DFT results

With r²SCAN, we obtain for AlPtTa in Imma a V/N of 15.5 Å³ per atom.
With optB86b-vdW, we obtain for ordered GeSe₀.₈₇₅S₀.₁₂₅ in Cc a V/N of 23.8 Å³ per atom.
Calculations on Ru₂ThP₂ in Pnma with r²SCAN yield a V/N of 17.6 Å³ per atom.
Calculations on Zr₂Cu₃N₂S₃ in R3m with r²SCAN yield a V/N of 15.0 Å³ per atom.